Q: What does HSE06 give for chlorine incorporated on the oxygen sublattice (ClO) (site 3 of 5) in Pb₂ScTaO₆ [Pmm2] (doped with 16.7% chlorine) (remark: doubtful: the moment doesn't fit the electron count, so bands are partly filled on this k-mesh)?
A: The calculated largest gap near EF is 2.249 eV, the calculated E_LUMO − E_HOMO is 0.000 eV, the total spin magnetic moment of the cell is 0.874 μB and the highest spin magnetic moment among all atomic sites is 0.163 μB.